Calculated properties

[r2SCAN-D4//ωB97X-D3(BJ)] EI fragmentation SeO + e⁻ → O⁺ + Se + 2e⁻ in the gas phase (remark: not checked against measurements): thermochemical threshold at 0 K = 18.35 eV
[scalar-relativistic Hartree-Fock] free pair of neutral fluorine and magnesium atoms, lowest state found, E(AB) − E(A) − E(B) (remark: not checked against measurements): interaction potential at an internuclear distance of 0.1 Å = 8219.6 eV, interaction potential at an internuclear distance of 0.15 Å = 4266.3 eV, interaction potential at an internuclear distance of 0.2 Å = 2583.1 eV, interaction potential at an internuclear distance of 0.25 Å = 1681.4 eV, interaction potential at an internuclear distance of 0.3 Å = 1127.4 eV, interaction potential at an internuclear distance of 0.35 Å = 772.7 eV